Computed values

r2SCAN+rVV10 run on BeGeSb₂ (#122), evaluated at temperature T = 300 K finished: lattice thermal conductivity = 37 W/(m K), isotopically pure lattice thermal conductivity = 39 W/(m K), lattice thermal conductivity in 100 nm grains = 9.8 W/(m K), lattice thermal diffusivity = 26 mm²/s, isochoric heat capacity = 1.46 MJ/(m³ K), heat capacity weighted anharmonic linewidth percent of frequency = 0.36